orthorhombic B2 Ni1 Pt1 (Pmn2<sub>1</sub>) by vdW-DF3-opt1 => volume 9.6 Å³/atom